formula, space group, case, functional, remark, result
rhombohedral Bi, -, "(10-11) face, 11.3 Å film", DFT-PBE, -, avg. NN distance r_NN 3.126 Å; z_max − z_min of the slab's atomic positions 9.434 Å; shortest interatomic distance d_min 3.124 Å
ordered GaSe₀.₅S₀.₅, -, two-dimensional structure, DFT-HSE06, -, VBM depth below vacuum 6.5 eV
HgGeBr₃Cl₃, -, two-dimensional structure, PBE+D3, doubtful: it includes the strain energy of another functional's geometry, alloy formation energy referenced to the corresponding HgGeCl₆ and HgGeBr₆ sheets -8.050 meV per atom
Ge₂BiSbTe₅, #8, "(0 1 0) face, 9.1 Å film", DFT (LDA), doubtful: the cell's symmetry or starting geometry may have kept it from a lower structure, E_vac − E_CBM 4.7 eV